Computed values

At the DFT (LDA) level, Ag2CuAl5 (Cmmm) (-2.25% isotropic strain within the (010) plane) shows a DOS within ~0.2 eV of E_F of 0.334 states/eV per atom. According to TASK, MgCuZn2Se4 (I-42m) has a DOS within ~0.2 eV of E_F of 0.687 states/eV per atom. According to DFT (LDA), ZrSn2S2Te2Se2 (C2/m) has a DOS within ~0.2 eV of E_F of 0.303 states/eV per atom. At the DFT (PBEsol) level, WB2 (R-3m) shows a DOS within ~0.2 eV of E_F of 0.298 states/eV per atom.